* calcium magnesium zinc nitride (Ca₂MgZnN) (space group P4/mmm, no. 123): HSE12s calculated bandgap 0.00 eV